According to harmonic transition-state theory on optB88-vdW//rev-vdW-DF2, the fragmentation of surface-bound Al(CH₃CH(CH₂)CH₃)Cl into AlCl and CH₃CH(CH₂)CH₃ adsorbates on the aluminum-terminated (110) facet of Al₃Ta (remark: the same calculation in rev-vdW-DF2 missed its lab check on barriers; no saddle, and the path may rise further) has a log10 of the forward rate constant in s⁻¹ (200 °C) of 5.9, a log10 of the forward rate constant in s⁻¹ (300 °C) of 7.0, a log10 of the forward rate constant in s⁻¹ (400 °C) of 7.8 and a log10 of the backward rate constant in s⁻¹ (300 °C, per site at unit coverages) of 12.4.

At the transition-state theory on PBE0-D3(BJ) level, the gas-phase reaction AlH2(NHMe) → AlH + MeNH2 (remark: not checked against measurements) shows a log10 of the high-pressure rate constant in s⁻¹ (200 °C) of -16.3, a log10 of the high-pressure rate constant in s⁻¹ (300 °C) of -11.1 and a log10 of the high-pressure rate constant in s⁻¹ (400 °C) of -7.4.

According to r2SCAN, a Ga atom (bonded to 4 O; 2.87 Å from the defect) at interstitial H (charge +1; as a hydroxyl; nearest metals In at 2.5 Å, Zn at 2.6 Å, In at 2.6 Å, Zn at 2.7 Å and Ga at 2.9 Å) in low-density a-InGaZnO₄ (ρ = 5.53 g/cm³) (remark: not checked against measurements; a learned potential made the glass; includes a lasting rearrangement of the glass; without the cell's charged background, about 0.2 eV higher per unit of positive charge; with the core hole its sign may differ) has an initial-state Ga 1s binding-energy shift (relative to its element's mean in the defect-free film) of 0.22 eV and an initial-state Ga 1s binding-energy shift (relative to the same atom without the defect) of 0.20 eV.

At the ωB97M-V//PBE0-D3(BJ) level, the gas-phase reaction AlH2Cl → AlH2 + Cl (remark: not checked against measurements) shows a bond dissociation enthalpy at 298 K of 510.0 kJ/mol, a Gibbs energy of reaction at 298 K and 1 bar of 473 kJ/mol, a Gibbs energy of reaction at 500 K and 1 bar of 447 kJ/mol and a Gibbs energy of reaction at 700 K and 1 bar of 421 kJ/mol.

At the ωB97X-D3(BJ) level, the gas-phase oxidative addition Ru(CH3)Cp(CO) + HI → RuH(CH3)CpI(CO) shows a I-H distance (broken bond, in the product) of 2.54 Å, a I-H Mayer bond order (broken bond, in the product) of 0.04, a Ru-I distance (new bond in the product) of 2.66 Å, a Ru-I Mayer bond order (new bond in the product) of 0.90, a Ru-H distance (new bond in the product) of 1.57 Å and a Ru-H Mayer bond order (new bond in the product) of 0.76.

At the r2SCAN+rVV10+SOC level, N on Te's site in free-standing monolayer 2H-MoTe2 (remark: such values missed their lab check) shows a transition level above valence band (+1/0) of -0.22 eV, a transition level below conduction band (+1/0) of 1.26 eV, a transition level relative to the vacuum level (+1/0) of -5.17 eV, a transition level above valence band (0/-1) of 0.49 eV, a transition level below conduction band (0/-1) of 0.54 eV and a transition level relative to the vacuum level (0/-1) of -4.45 eV.

According to scalar-relativistic PBE0, an isolated pair of neutral Li and Ta atoms (lowest electronic state found, relative to the separate atoms) (remark: not checked against measurements; lacks spin-orbit coupling, which matters here) has an interaction energy (1.3 Å apart) of 8.103 eV, an interaction energy (1.4 Å apart) of 5.560 eV, an interaction energy (1.5 Å apart) of 3.973 eV, an interaction energy (1.6 Å apart) of 2.949 eV, an interaction energy (1.8 Å apart) of 1.076 eV and an interaction energy (2 Å apart) of -0.082 eV.

At the PBEsol on HSE06 geometries level, a silicon–germanium divacancy (V(Si)–V(Ge)) in zinc-blende Si₀.₅Ge₀.₅ (F4̄3m) (an ordered alloy, charge -2, spin 1, about Cs symmetry, nucleus: Si with 4 Ge at 2.40 to 2.42 Å, 8.06 Å from the atom with the most spin, mean of 2 alike) (remark: not a gapped ground state in this method) shows a net spin on the atom (in its Voronoi cell) of 0.016 electrons.

At the r2SCAN+rVV10 level, a surface Si atom (bonded to 3 Si, and to C of the adsorbate; 0.3 Å below the adsorbate-free surface's top heavy atom) beside reacted acetylacetone (enol) (split into C5H7O (on Si) and OH (on Si)) on bare Si(100) in the p(2×2) buckled-dimer reconstruction (coverage 0.85 per nm²) (remark: other products may be lower) shows a shortest bond length Si-Si of 2.32 Å, a longest bond length Si-Si of 2.46 Å and a bond length Si-C (to the adsorbate) of 1.88 Å.

According to r2SCAN with HSE06 band edges, the copper interstitial in 3C-SiC (F4̄3m) (in the growth that favours it most, with chemical potentials relative to the elements of 0 eV for Cu) (remark: a lower state may be missing; not checked against measurements) has a formation energy with Fermi level at valence band top (charge +1) of 3.12 eV and a formation energy with Fermi level in mid gap of 4.23 eV.

According to transition-state theory on r2SCAN+rVV10, the ligand transfer F* + SiCl4 → Cl* + SiFCl3, which hands Cl to a top Hf atom (originally bonded to 6 F) on (100) HfF₄ surface (1.52 nm² cell) (remark: this method missed its lab check on barriers) has a log10 of the rate of crossing the barrier in s⁻¹ (from the gas at 1 Torr, per free site, 150 °C) of -3.4, a log10 of the rate of crossing the barrier in s⁻¹ (from the gas at 1 Torr, per free site, 250 °C) of -2.7, a log10 of the rate of crossing the barrier in s⁻¹ (from the gas at 1 Torr, per free site, 350 °C) of -2.1, a log10 of the rate constant of crossing the barrier in s⁻¹ (from the adsorbed state, 150 °C) of 1.7, a log10 of the rate constant of crossing the barrier in s⁻¹ (from the adsorbed state, 250 °C) of 3.6 and a log10 of the rate constant of crossing the barrier in s⁻¹ (from the adsorbed state, 350 °C) of 4.9.

At the HSE06 on r2SCAN geometries level, an O atom (bonded to 1 Ga and 2 Zn; 3.00 Å from the defect) at interstitial H (charge +1; as a hydroxyl; nearest metals In at 2.5 Å, Zn at 2.5 Å, Zn at 2.5 Å, Ga at 2.9 Å and In at 3.2 Å) in a-InGaZnO (In:Ga:Zn = 1:1:2) (remark: such values missed their lab check; a learned potential made the glass) shows a quadrupole coupling C_Q of ¹⁷O of 4.55 MHz.